According to optB88-vdW, a neutral missing vanadium atom in potassium vanadium antimonide (space group #191) (27-atom cell, from the pure elements) (remark: doubtful: it includes the strain energy of another functional's geometry) has a defect formation energy of 0.77 eV. According to GGA-PBEsol, InPd₂Pu₂(100) (space group #127) (11.1 Å film) (remark: not the ground state) has a work function of 3.13 eV. According to vdW-DF-C09, a neutral Cr interstitial in CsMnCrF6 (space group P312) (27-atom cell) has a net spin moment of the cell of 30 μB and a largest spin moment on one atom of 4.590 μB. At the HISS level, a neutral missing indium atom (site 2 of 4) in In₉Sc₂Ca (space group #123) (24-atom cell) (remark: doubtful) shows a density of states within about 0.4 eV of the Fermi level of 0.405 states/eV per atom. According to N12, IrFeYSi₂(100) (space group #119) (8.0 Å film) has a net moment of 0.16 μB/atom. At the r²SCAN level, Ni₂PtFe₃Mn₂ (space group #6) shows a lattice constant a of 4.432 Å, a lattice constant b of 2.722 Å and a lattice constant c of 8.775 Å. According to vdW-DF2, Cu₂CaSrCl₈ (space group #97) (remark: doubtful: it includes the strain energy of another functional's geometry) has an energy of formation of -1.70 eV/atom. At the PET-OMat-S (machine-learned potential) level, a neutral missing tellurium atom (next to 2 Mg, 3 Pb and 1 Sn) in Sn₂Pb₃MgTe₆ (space group #2) (36-atom cell, from the pure elements) shows a defect formation energy of 2.00 eV. According to r2SCAN+rVV10, a germanium-for-nickel substitution (site 1 of 3) in Ni₂MgO₄ (space group #12) (1 in 8) has a spin polarisation near the Fermi level of 95.31 %, a net spin moment of the cell of 8 μB and a largest spin moment on one atom of 1.607 μB. At the GGA-PBEsol level, a neutral Fe interstitial in Na2Fe2OSe2 (space group I4/mmm) (35-atom cell) shows a largest shift of a host atom of 0.372 Å. According to GGA-PBEsol, terbium hexaboride(111) (space group #221) (7.1 Å film) has a spin polarisation near the Fermi level of -86.04 % and a largest spin moment on one atom of 5.776 μB. According to HSEsol, Na3As-type trisodium phosphide has a calculated band gap of 1.10 eV. At the r²SCAN level, InFeZr₂ (space group #123) (remark: doubtful: it relaxed to a cell whose proportions differ from the given one's by over 8%) shows a volume of 19.5 Å³/atom. At the GGA-PBEsol level, a gallium-for-indium substitution in Al₆InSb₇ (space group #160) (1 in 4) shows a substitution energy of -0.21 eV. According to HSE, an arsenic-for-ruthenium substitution in L12 Ru₃Nb (space group #221) (1 in 24) has a density of states within about 0.4 eV of the Fermi level of 0.757 states/eV per atom. According to GGA-PBEsol, lead on a lattice site in alpha-elemental bismuth (1 in 32) (remark: doubtful) has a density of states within about 0.4 eV of the Fermi level of 0.319 states/eV per atom. At the r²SCAN level, a magnesium-for-platinum substitution in L12 Pt₃Co (1 in 24) shows a lattice constant a of 3.870 Å, a mean distance from the doped site to its 12 nearest neighbours of 2.733 Å and a change in volume per atom of 0.043 %. At the DFT-LDA level, a phosphorus-for-silicon substitution (site 2 of 3) in Ge₁₃Si₃ (space group #8) (1 in 12) (remark: doubtful: it includes the strain energy of another functional's geometry) shows a substitution energy of 0.43 eV. At the HSE level, Al₆GaAg₂(100) (space group #12) (12.7 Å film) shows a work function of 4.01 eV. According to GGA-PBEsol, a neutral missing rhodium atom (site 2 of 3) in In₆NiRh₅ (space group #10) (24-atom cell) has a density of states within about 0.4 eV of the Fermi level of 0.461 states/eV per atom. At the DFT-LDA level, Mo₄V₅ (space group #139) shows a density of states within about 0.4 eV of the Fermi level of 0.948 states/eV per atom. According to GGA-PBEsol, a (110)-oriented slab of CuScY (about 12 Å thick (on the ordered crystal's own axes), with Ag for the outermost Cu) has a mean distance to the nearest neighbour of 2.796 Å, a height between the outermost atoms of 9.421 Å and a distance from a replaced site to the nearest atom of the rest of the film of 2.793 Å. At the GGA-PBEsol level, HfCo₆Ge₄ (space group #187) shows a volume of 12.5 Å³/atom. According to PBEsol+D3(BJ), a neutral missing selenium atom (site 2 of 4) in ZnCd₂SSe₂ (space group #156) (36-atom cell, from the pure elements) (remark: doubtful: it includes the strain energy of another functional's geometry) has a defect formation energy of 2.67 eV.